Calculated properties

Task: estimate the vdW-DF-cx result for ordered Ta2Se0.5S0.5 (P4mm).
Answer: ΔE_f -0.56 eV/atom

Q: What does r²SCAN give for Sr4MgIn3 (R-3m)?
A: The shear elastic modulus is 18 GPa and the Young's modulus (Y) is 45 GPa.

Q: What does r²SCAN give for AlFe4Si3 (R3)?
A: The ΔE_f is -0.26 eV/atom.

Q: What does r²SCAN give for Ta3Te4 (P63/m)?
A: The r2SCAN square-wire resistivity ρ (w = 8 nm, T = 300 K) is 102.6 μΩ cm.

Task: estimate the r²SCANh result for ordered Rb0.8Na0.2TaO3 (Pm) (remark: without LO-TO splitting).
Answer: highest Γ-point phonon frequency 903 cm⁻¹

Task: estimate the r²SCAN result for a (0 1 0) slab of ordered Mg0.2Zn0.8O (Cmc2_1).
Answer: surface energy σ 1.18 J m-2

Q: What does r²SCAN give for Ir3NiNp2 (R-3m)?
A: The bulk modulus K is 188 GPa.

Task: estimate the r²SCAN result for Al8Mo3 (C2/m).
Answer: shear elastic modulus 116 GPa and Young's modulus (Y) 277 GPa

Task: estimate the r²SCAN result for a (3 1 0) slab of BNbOs (Pbam).
Answer: surface energy σ 3.40 J m-2

Task: estimate the r²SCAN result for InNaP2Se6 (P-31c).
Answer: cell volume per atom 26.6 Å³/atom

Q: What does HSE06 with spin-orbit coupling where it matters, at 300 K give for As2CuGa3Te2 (P-4m2)?
A: The density of states effective mass for electrons m_de with the HSE06 hybrid functional is 0.12 m_0.

Q: What does r²SCAN give for GeOY (P4/nmm)?
A: The cell volume per atom is 18.3 Å³/atom.